First-principles data

Q: What does rev-vdW-DF2 give for a sheet of Ge2SSe (+2% uniaxial strain along a shortest lattice vector)?
A: The CBM depth below vacuum is 3.57 eV.

Q: What does DFT (PBEsol) give for a 2D form of HfTiS6 (+1% biaxial strain in its plane) (remark: doubtful)?
A: The CBM depth below vacuum is 5.25 eV.

Task: estimate the r2SCAN meta-GGA result for a 2D form of Bi2Se3.
Answer: CBM depth below vacuum 5.03 eV

Task: estimate the r2SCAN meta-GGA result for a 2D form of Mo4S3O5 (remark: doubtful).
Answer: CBM depth below vacuum 4.55 eV

Q: What does DFT (PBE) give for a sheet of SnGeO2 (remark: doubtful)?
A: The CBM depth below vacuum is 3.52 eV.

Task: estimate the HSE06 hybrid DFT result for a 2D form of Sb2Se2Te (-1.5% biaxial strain in its plane) (remark: doubtful).
Answer: CBM depth below vacuum 4.55 eV

Q: What does HSE06@PBE give for a sheet of In6TeSSe4 (+3.2% uniaxial strain in its plane, at right angles to a shortest lattice vector, other dimensions held) (remark: doubtful)?
A: The CBM depth below vacuum is 4.31 eV.

Q: What does r2SCAN meta-GGA give for a 2D form of Sb2Se3?
A: The CBM depth below vacuum is 4.21 eV.

Task: estimate the DFT (PBE) result for a 2D form of WMoTe4.
Answer: CBM depth below vacuum 3.73 eV

Q: What does DFT (PBEsol) give for a 2D form of Ge4P2BrCl (remark: doubtful)?
A: The CBM depth below vacuum is 4.24 eV.

Q: What does HSE06 hybrid DFT give for a 2D form of Bi2SeTe2 (remark: doubtful)?
A: The CBM depth below vacuum is 4.69 eV.

Q: What does PBE0@PBE give for a 2D form of BiSb5Se3Te6?
A: The CBM depth below vacuum is 3.91 eV.

Q: What does DFT-LDA give for a sheet of Al4TeSeS2 (remark: doubtful)?
A: The CBM depth below vacuum is 4.05 eV.

Task: estimate the DFT (PBEsol) result for a sheet of Ga3As2N (on the lattice of Ga3P2N).
Answer: CBM depth below vacuum 3.77 eV

Q: What does rVV10 give for a 2D form of GeSc2Se2Te2 (remark: doubtful)?
A: The CBM depth below vacuum is 5.84 eV.

Q: What does HSE06 hybrid DFT give for a sheet of Pt3S3Te2Se (-1% biaxial strain in its plane) (remark: doubtful)?
A: The CBM depth below vacuum is 3.70 eV.